gaseous HfCl2Br2, name: dibromodichlorohafnium
functional: r²SCAN-D4//ωB97X-D3(BJ)
remark: not checked against measurements
vertical IE: 10.50 eV
adiabatic IE: 10.40 eV
vertical electron affinity EA_v: 0.65 eV
AEA: 1.20 eV
VDE of the anion: 2.25 eV

gaseous WOF4(NHMe2), name: (dimethylamine)tetrafluorooxotungsten
functional: PBE0-D3(BJ)//ωB97X-D3(BJ)
remark: not checked against measurements
vertical IE: 10.82 eV
adiabatic IE to a weakly bound cationic complex of fragments: 8.86 eV
vertical electron affinity EA_v: 1.13 eV
AEA: 1.66 eV
VDE of the anion: 2.35 eV

gaseous ReO3Me, name: methyltrioxorhenium
functional: B2GP-PLYP-D3(BJ)//ωB97X-D3(BJ)
remark: spin-contaminated
vertical IE: 12.26 eV

gaseous AsF2, name: arsenic difluoride
functional: B2GP-PLYP-D3(BJ)//ωB97X-D3(BJ)
remark: not checked against measurements
vertical IE: 9.21 eV
adiabatic IE: 9.06 eV
vertical electron affinity EA_v: 0.86 eV
AEA: 1.08 eV
VDE of the anion: 1.24 eV

gaseous Mo(CO)5(PF3), name: pentacarbonyl(trifluorophosphine)molybdenum
functional: ωB97M-V//ωB97X-D3(BJ)
remark: not checked against measurements; far from the other functionals
vertical IE: 8.47 eV
adiabatic IE: 8.05 eV

gaseous Cu(PF3), name: (trifluorophosphine)copper
functional: B2GP-PLYP-D3(BJ)//ωB97X-D3(BJ)
remark: not checked against measurements
vertical IE: 6.60 eV
adiabatic IE: 6.43 eV
vertical electron affinity EA_v: 0.43 eV
AEA: 1.30 eV
VDE of the anion: 1.70 eV

gaseous BMe3(NCMe), name: (acetonitrile)trimethylboron
functional: PBE0-D3(BJ)//ωB97X-D3(BJ)
remark: not checked against measurements
vertical IE: 9.04 eV
adiabatic IE: 7.98 eV
AEA: 0.31 eV
VDE of the anion: 1.72 eV

gaseous MgCl(NCO), name: chloro(isocyanato)magnesium
functional: CCSD(T)//ωB97X-D3(BJ)
remark: not checked against measurements
vertical IE: 10.86 eV
adiabatic IE: 10.59 eV
vertical electron affinity EA_v: 0.51 eV
AEA: 1.18 eV
VDE of the anion: 1.99 eV

gaseous SnCl2(NHMe2), name: dichloro(dimethylamine)tin
functional: B2GP-PLYP-D3(BJ)//ωB97X-D3(BJ)
remark: not checked against measurements
vertical IE: 8.97 eV
adiabatic IE: 8.50 eV
AEA: 0.71 eV
VDE of the anion: 2.01 eV

gaseous HfOBr2, name: dibromooxohafnium
functional: B2GP-PLYP-D3(BJ)//ωB97X-D3(BJ)
remark: not checked against measurements
vertical IE: 11.10 eV
adiabatic IE: 10.35 eV
vertical electron affinity EA_v: 2.08 eV
AEA: 2.18 eV
VDE of the anion: 2.27 eV

gaseous RuO2H, name: hydridodioxoruthenium
functional: CCSD(T)//ωB97X-D3(BJ)
remark: not checked against measurements; spin-contaminated
vertical IE: 10.60 eV

gaseous Si(iPr)3, name: triisopropylsilicon
functional: ωB97M-V//ωB97X-D3(BJ)
remark: not checked against measurements
vertical IE: 6.74 eV
adiabatic IE: 5.72 eV
vertical electron affinity EA_v: 0.53 eV
VDE of the anion: 1.61 eV

gaseous TaHF, name: fluorohydridotantalum
functional: CCSD(T)//ωB97X-D3(BJ)
remark: not checked against measurements; a ground state's spin is unsure
vertical IE: 7.85 eV
adiabatic IE: 7.56 eV
vertical electron affinity EA_v: 1.13 eV
AEA: 1.21 eV

gaseous ZrCl3(O2CH), name: trichloro(formato)zirconium
functional: r²SCAN-D4//ωB97X-D3(BJ)
remark: not checked against measurements
vertical IE: 10.87 eV
adiabatic IE: 10.38 eV
vertical electron affinity EA_v: 1.03 eV
AEA: 1.39 eV
VDE of the anion: 1.85 eV

gaseous AlMe2(NMe2), name: (dimethylamido)dimethylaluminium
functional: ωB97M-V//ωB97X-D3(BJ)
vertical IE: 8.15 eV

gaseous InCl2(OMe), name: dichloro(methoxo)indium
functional: PBE0-D3(BJ)//ωB97X-D3(BJ)
remark: not checked against measurements
vertical IE: 10.21 eV
adiabatic IE: 9.37 eV
vertical electron affinity EA_v: 0.90 eV
AEA: 2.13 eV
VDE of the anion: 3.30 eV

gaseous PdMe2, name: dimethylpalladium
functional: PBE0-D3(BJ)//ωB97X-D3(BJ)
remark: not checked against measurements
vertical IE: 8.24 eV
adiabatic IE: 8.15 eV
AEA: 0.71 eV
VDE of the anion: 2.44 eV

gaseous BCl2(NSi2H6), name: dichloro(disilylamino)borane
functional: r²SCAN-D4//ωB97X-D3(BJ)
remark: this method's mean absolute error is over its lab check's limit
vertical IE: 9.98 eV

gaseous P(tBu)Cl2, name: (tert-butyl)dichlorophosphine
functional: CCSD(T)//ωB97X-D3(BJ)
vertical IE: 9.33 eV

gaseous Ru(NH2), name: amidoruthenium
functional: r²SCAN-D4//ωB97X-D3(BJ)
remark: not checked against measurements
vertical IE: 7.24 eV
adiabatic IE: 7.26 eV
vertical electron affinity EA_v: 0.78 eV

gaseous RuBr, name: ruthenium monobromide
functional: CCSD(T)//ωB97X-D3(BJ)
remark: not checked against measurements; includes a large, rough spin-orbit shift
vertical IE: 8.13 eV
adiabatic IE: 8.05 eV
AEA: 1.58 eV

gaseous CH3CHFCH3, name: 2-fluoropropane
functional: CCSD(T)//ωB97X-D3(BJ)
vertical IE: 12.17 eV
adiabatic IE: 10.95 eV

gaseous Zn(MeCp)2, name: bis(methylcyclopentadienyl)zinc
functional: ωB97M-V//ωB97X-D3(BJ)
remark: not checked against measurements
vertical IE: 7.44 eV
adiabatic IE: 7.11 eV
adiabatic electron affinity (AEA) for forming the rearranged anion: 0.36 eV
VDE of the anion after isomerisation: 1.81 eV

gaseous In(SH)3, name: tris(sulfanyl)indium
functional: CCSD(T)//ωB97X-D3(BJ)
remark: not checked against measurements
vertical IE: 9.83 eV
adiabatic IE: 9.29 eV
vertical electron affinity EA_v: 0.37 eV
AEA: 1.51 eV
VDE of the anion: 2.55 eV

gaseous CHCl, name: chloromethylene
functional: ωB97M-V//ωB97X-D3(BJ)
remark: a ground state's spin is unsure
vertical IE: 9.78 eV
adiabatic IE: 9.14 eV
AEA: 1.17 eV

gaseous ZnH(hmds), name: (bis(trimethylsilyl)amido)hydridozinc
functional: r²SCAN-D4//ωB97X-D3(BJ)
remark: not checked against measurements
vertical IE: 8.09 eV
adiabatic IE: 7.80 eV

gaseous PH(NHMe)2, name: bis(methylamino)phosphine
functional: B2GP-PLYP-D3(BJ)//ωB97X-D3(BJ)
remark: not checked against measurements
vertical IE: 8.58 eV
adiabatic IE: 7.55 eV

gaseous Ge(NMe2)3, name: tris(dimethylamido)germanium
functional: B2GP-PLYP-D3(BJ)//ωB97X-D3(BJ)
remark: not checked against measurements
vertical IE: 6.19 eV
adiabatic IE: 5.52 eV
vertical electron affinity EA_v: 0.79 eV
AEA: 1.75 eV
VDE of the anion: 2.41 eV

gaseous ZnEt2, name: diethylzinc (DEZ)
functional: B2GP-PLYP-D3(BJ)//ωB97X-D3(BJ)
vertical IE: 8.59 eV

gaseous Rh(C2H4)(CO), name: carbonyl(ethylene)rhodium
functional: ωB97M-V//ωB97X-D3(BJ)
remark: not checked against measurements
vertical IE: 8.03 eV
VDE of the anion: 1.63 eV

gaseous ZnH(OiPr), name: hydrido(isopropoxo)zinc
functional: r²SCAN-D4//ωB97X-D3(BJ)
remark: not checked against measurements
vertical IE: 9.22 eV
adiabatic IE: 8.84 eV

gaseous Si(CH2Ph)F3, name: (benzyl)trifluorosilane
functional: ωB97M-V//ωB97X-D3(BJ)
remark: not checked against measurements
vertical IE: 9.06 eV
adiabatic IE: 8.77 eV